| Compound | Case | Method | Remark | Energy relative to the polar phase [meV per 4-atom cell] |
|---|---|---|---|---|
| an SnS-type monolayer of SiGeSe2 (Si and Se above, Ge and Se below) | in a form with no polar shift, on the polar form's lattice | HSE06 on r2SCAN+rVV10 geometries | not checked against measurements | 896.77 |
| 2D PbGeSSe sheet with the SnS prototype structure, Ge and Se on the upper face and Pb and S on the lower face | paraelectric reference structure, lattice constants of the ferroelectric phase | LDA | not checked against measurements | 25.45 |
| Janus monolayer of SnS-type SiGeTe₂ with the SiTe half above and the GeTe half below | paraelectric reference structure, lattice constants of the ferroelectric phase | GGA-PBEsol | not checked against measurements; the gap closes, so it's sensitive to the k-mesh | 29.91 |